Calculated properties

parallel bilayer of H-WTe2 on SnS2 in AbC AbA stacking, sites lettered from the bottom, anions in capitals, strained to a common lattice by LDA (remark: not checked against measurements; rough, as the gap is nearly or fully closed) -> valence band maximum relative to the vacuum above -5.034 eV, conduction band minimum relative to the vacuum above -4.934 eV
SiO$_{2}$/4H-SiC(11$\bar{2}$0) stack, C atom (bonded to 3 Si at 1.78 to 1.81 Å; 2.0 Å from the defect's centre; 5.4 Å into the 4H-SiC from the interface) at a Si vacancy (charge -2; spin moment 2 μB; 3.8 Å into the 4H-SiC from the interface) in a stack by HSE06 ΔSCF (remark: atoms' shifts narrowly missed their lab check; one small model of the interface; the mean of any spin-split line) -> core-level C 1s binding-energy shift (relative to the mean line inside the 4H-SiC without the defect) -2.59 eV
intermediate of the gas-phase ligand exchange Ir(EtCp)(CO)2 + AlH3 → IrH(CO)2 + AlH2(EtCp), singlet, with both the old and the new bonds by r2SCAN-D4//ωB97X-D3(BJ) (remark: not checked against measurements) -> enthalpy at 298 K relative to the separated reactants -76.4 kJ/mol
Ru(0001), with a quarter layer of O in hcp hollows (2×2), band of the symmetric Ru-O stretch of O bonded to three Ru (4 modes per cell), 1.0 nm² cell by r2SCAN+rVV10 (remark: such values missed their lab check in r2SCAN+rVV10) -> harmonic wavenumber of the band's lowest mode 520 cm-1, harmonic wavenumber of the band's highest mode 539 cm-1
Nb$_{4}$N$_{3}$ [I4/mmm], vacancy-mediated migration of magnesium, on Nb's site, paired with a vacancy of Nb by r²SCAN -> magnetic moment of Mg (in the lowest state) 0 μB, relaxation volume (in the lowest state) -4.1 Å³, shortest Mg-N distance (in the lowest state) 2.17 Å
Si$_{0.5}$Ge$_{0.5}$(100) with every dimer's Si capped by OH and its Ge by H, the OH groups on alternate sides of the row, band of the torsion of OH bonded to Si (2 modes per cell) at the reacting site after the step O-H* + MoO2Cl2 → O-MoO2Cl* + HCl, 1.2 nm² cell by r2SCAN+rVV10 (remark: one random arrangement of the alloy; the product may have lower forms) -> harmonic wavenumber (intensity-weighted mean) 426 cm-1, harmonic wavenumber with D in place of H 303 cm-1
amorphous Al2O3 on amorphous InGaZn4O7, O atom (bonded to 3 Al at 1.72 to 1.88 Å and 1 Zn at 2.08 Å; 2.4 Å from the defect's centre; 2.0 Å into the amorphous Al2O3 from the interface) at an O vacancy (charge +2; 0.1 Å into the amorphous Al2O3 from the interface) in a stack by HSE (remark: one small model of the interface; includes a wider rearrangement of the stack) -> intrinsic-atomic-orbital (IAO) charge of O (ground state) -0.95 e
NiAl [Pm$\bar{3}$m], added Al atom, having taken the site of one Ni, which it pushed off by PBEsol + defect scattering theory (remark: not checked against measurements; a host atom left its site as it relaxed; may depend on the cell's size) -> residual resistivity in the dilute limit 11.0 μΩ cm per at.%